First-principles data

Au3AlSbP (space group P21/m) / DFT (PBEsol) / mean distance from the P site to its 12 nearest neighbours: 3.154 Å